| formula | symmetry | method | remark | result |
|---|---|---|---|---|
| U2AgTl3Se6 | C2/m | HSE | - | theoretical band-gap energy 1.72 eV |
| Ru2CaB2 | C2/c | r²SCAN | - | ⟨ε2^inter⟩ (800–2500 nm) 28 |
| RhMnV6 | Amm2 | r²SCAN | metallic, and in good metals electrons carry most of the heat | B/G 1.98; vl 5.93 km s⁻¹; shear sound velocity 3.26 km s⁻¹; average speed of sound 3.63 km s⁻¹; TD 461 K; κL,min 1.3 W/(m K) |
| SeS (selenium monosulfide) | P2_12_12_1 | r2SCAN+rVV10 | - | E(VB) − E(VB−1) 0.00 eV |